First-principles data

crystal	system	theory	remark	eQV_zz/h at the ⁷⁵As nucleus [MHz]	site spin magnetisation (Voronoi-cell integration) [electrons]
cubic GaAs	complex of a Ga monovacancy and substitutional Te on the As site, charge -1, spin 1/2, about Cs symmetry, nucleus: As with 3 Ga at 2.42 to 2.45 Å, 3.68 Å from the atom with the most spin, mean of 2 alike	PBEsol on HSE06 geometries	sensitive to the k-mesh	-49.4	0.049